Calculated properties

GGA-PBEsol run on (101) surface of α-cristobalite SiO2 with 4.9 Q³ silanols/nm², band of the Y-O stretch of OH bonded to Y (one mode per cell) at the reacting site before the step Y-O-H* + HfCl4 → Y-O-HfCl3* + HCl (earlier: YCp3 binds at O-H and loses Cp as CpH, then H2O replaces the grafted group's Cp with OH, releasing CpH (twice)), cell area 1.6 nm² (remark: one OH had gained or lost an atom beforehand, which the equation doesn't show) finished: mean bond length ⟨r⟩ of the stretching bonds = 2.016 Å